{"compound": "S8Te3Tl4", "space_group": "R-3m", "method": "GGA-PBE", "theoretical density [g cm⁻³]": 6.02, "energy relative to the most stable decomposition products [meV atom⁻¹]": 119, "energy of cohesion [eV atom⁻¹]": 2.71, "N(E_F) [per eV per atom]": 0.19}